a Ga dangling bond (backed by three N) with Si in place of the Ga near the interface of SiO2 on GaN(1-100) (at a depth of 0.6 Å in the GaN from interface 1) was studied in r²SCAN (remark: one site in one model; not checked against measurements), where its passivation reaction energy (negative if exothermic) exchanging atoms with Si and α-Ga (Fermi level at mid-gap of GaN) equals -0.12 eV.